Computed values

Ca2 O4 Sn1(100) slab in Pbam, 5.7 Å slab by r2SCAN+rVV10 => specific surface energy 1.94 J/m²
CuZnAs in P-3m1, (0001) surface, 14.4 Å film by WC (remark: doubtful: it includes the strain energy of another functional's geometry) => specific surface energy 0.56 J/m²
Ga2 Ge2 O7(010) slab in C2/m, 12.8 Å slab by r2SCAN => specific surface energy 0.94 J/m²
Mg4Pt2GaGe in P-6m2, (11-20) surface, 4.4 Å film by SevenNet-0 (machine-learned potential) => specific surface energy 0.81 J/m²
Ag1 Al1 La4(101) slab in P4/mmm, 10.9 Å slab by r2SCAN => specific surface energy 0.91 J/m²
Ag2 La3 Zn1(110) slab in P4/mmm, 5.3 Å slab by PBEsol => specific surface energy 0.91 J/m²
H3 Li1 Mg1(11-20) slab in R-3, 9.9 Å slab by LAK (remark: doubtful: it includes the strain energy of another functional's geometry) => specific surface energy 0.63 J/m²
ordered Cs1.5Rb1.5Bi(11-20) slab in P3m1, 6.4 Å slab by PBEsol => specific surface energy 0.13 J/m²
Sr4Ca3Zn2 in C2/m, (010) surface, 8.5 Å film by HSE06 (remark: doubtful: it includes the strain energy of another functional's geometry) => specific surface energy 0.45 J/m²
AuIn8 in I4/mmm, (100) surface, 4.9 Å film by HSE06 (remark: doubtful: it includes the strain energy of another functional's geometry) => specific surface energy 0.46 J/m²
Ru3RhAl4 in I4/mmm, (100) surface, 10.5 Å film by HISS (remark: doubtful: it includes the strain energy of another functional's geometry) => specific surface energy 2.63 J/m²
Ni2Sn3 in P63/mmc, (0001) surface, 12.4 Å film by HSE06 (remark: doubtful: it includes the strain energy of another functional's geometry) => specific surface energy 0.96 J/m²
Pb3 Se4 Sn1(110) slab in P4/mmm, 15.1 Å slab by SCAN (remark: doubtful: it includes the strain energy of another functional's geometry) => specific surface energy 0.17 J/m²
TaW5 in C2/m, (110) surface, 9.0 Å film by PBEsol => specific surface energy 4.05 J/m²
CaRh2Si2 in I4/mmm, (100) surface, 8.1 Å film by HSE06 (remark: doubtful: it includes the strain energy of another functional's geometry) => specific surface energy 1.77 J/m²
Li2CaAg2As2 in R-3m, (10-11) surface, 11.2 Å film by PBEsol => specific surface energy 0.98 J/m²
Ca2Pd2Ga in C2/c, (100) surface, 19.1 Å film by BEEF-vdW (remark: doubtful: it includes the strain energy of another functional's geometry) => specific surface energy 0.84 J/m²
Sc1 Y2 Zn1(110) slab in P4mm, 4.8 Å slab by r2SCAN => specific surface energy 1.02 J/m²
Cd1 In1 Sb1 Se1(11-20) slab in R3m, 9.0 Å slab by HSE06 => specific surface energy 0.32 J/m²
Pt3 Zn2(110) slab in P4/mmm, 4.0 Å slab by r2SCAN => specific surface energy 1.84 J/m²
Au1 Cu2(001) slab in I41/amd, 23.0 Å slab by MACE-MPA-0 (machine-learned potential) => specific surface energy 0.88 J/m²
BaPt2InSn in P21/m, (010) surface, 4.7 Å film by PBEsol => specific surface energy 0.76 J/m²
Al3 Ta1 Ti2(010) slab in Cmmm, 11.9 Å slab by MS-B86bl (remark: doubtful: it includes the strain energy of another functional's geometry) => specific surface energy 1.66 J/m²
La2Pd2Au3 in C2/m, (001) surface, 20.1 Å film by HSEsol (remark: doubtful: it includes the strain energy of another functional's geometry) => specific surface energy 1.29 J/m²
Ir2 Pd1 Sn4(10-11) slab in R-3m, 3.6 Å slab by r2SCAN+D3(BJ)-ATM (remark: doubtful: it includes the strain energy of another functional's geometry) => specific surface energy 1.11 J/m²
Nb5 Pd1 Ru6(001) slab in Immm, 12.7 Å slab by r2SCAN => specific surface energy 2.61 J/m²
CaRhBi2 in P4/nmm, (100) surface, 9.0 Å film by r2SCAN+D3(BJ)+SOC (remark: doubtful: it includes the strain energy of another functional's geometry) => specific surface energy 0.69 J/m²
CoNiCuAl in F-43m, (110) surface, 4.0 Å film by r2SCAN (remark: doubtful: it includes the strain energy of another functional's geometry) => specific surface energy 1.87 J/m²
Al2 Co3 Cu2(11-20) slab in R3m, 3.9 Å slab by N12 (remark: doubtful: it includes the strain energy of another functional's geometry) => specific surface energy 1.84 J/m²
Mg1 P1 Sn1(100) slab in P4/nmm, 4.4 Å slab by r2SCAN => specific surface energy 0.54 J/m²
Al2 Cu4 Y1(101) slab in I4/mmm, 7.9 Å slab by HSE06 (remark: doubtful: it includes the strain energy of another functional's geometry) => specific surface energy 1.49 J/m²
Al2 Co1 Y1(001) slab in Cmcm, 3.5 Å slab by MACE-MPA-0 (machine-learned potential) => specific surface energy 1.54 J/m²